Formula	Symmetry	Method	Result
Ga9 Pd1 Sc2	#123	DFT (r2SCAN)	nearest-neighbour Ga–Ga distance 2.76 Å; shortest Pd–Ga distance 2.76 Å; shortest Sc–Ga distance 2.86 Å
Ba1 Cu2 Sb2	#12	DFT (r2SCAN)	shortest Cu–Sb distance 2.62 Å; shortest Ba–Cu distance 3.38 Å
Ni1 Pt1 Sr2	#38	DFT (r2SCAN)	shortest Ni–Pt distance 2.41 Å; shortest Sr–Ni distance 3.01 Å; shortest Sr–Pt distance 3.07 Å
CaPtGa	P63/mmc	DFT (r2SCAN)	shortest Pt–Ga distance 2.50 Å; shortest Ca–Pt distance 3.17 Å
Cr2Pd4Au3	C2/m	DFT (r2SCAN)	shortest Cr–Pd distance 2.77 Å; shortest Pd–Au distance 2.77 Å
Ir2 Ni5 V2	#2	DFT (r2SCAN)	shortest Ni–Ir distance 2.48 Å; shortest V–Ni distance 2.48 Å; nearest-neighbour Ni–Ni distance 2.49 Å
I1 Ir1 Te1	#11	r2SCAN+rVV10	shortest Ir–Te distance 2.61 Å; shortest Ir–I distance 2.76 Å
Ba1 Pt1 Si2	#166	DFT (r2SCAN)	shortest Pt–Si distance 2.49 Å; shortest Ba–Si distance 3.32 Å